First-principles data

| Formula | Symmetry | Method | Calculated E_g [eV] |
|---|---|---|---|
| Hg2PtBr6 | P-1, #2 | hybrid DFT (HSE06) | 1.79 |